Calculated properties

| compound | space group | case | method | V_Pd formation energy (RPA-corrected) [eV] |
|---|---|---|---|---|
| cubic AlLiPd2 | Fm-3m, cubic | neutral V_Pd | r2SCAN with the RPA's correction | 1.92 |
| hexagonal CaPd5 | P6/mmm, hexagonal | neutral V_Pd | r2SCAN with the RPA's correction | 1.22 |